- Cu (space group Fm-3m, cubic), brittle cleavage along a (100) sheet of Rh solutes occupying Cu lattice sites, Rh areal density 3.92 nm⁻², i.e. 1 per 4 in-plane primitive cells, uncharged cell, interlayer spacing 1.79 Å at the cut: r2SCAN+rVV10 on r2SCAN geometries (remark: not checked against measurements) relaxed work of separation W<sub>sep</sub> (both surfaces combined) 4.31 J/m2